First-principles data

compound & space group & functional & shortest U–Se distance [Å] & shortest Na–Se distance [Å] & shortest Tl–Se distance [Å] \\
\hline
NaSe$_4$Tl$_2$U & P2/m, #10 & r2SCAN+rVV10 & 2.67 & 2.92 & 3.17 \\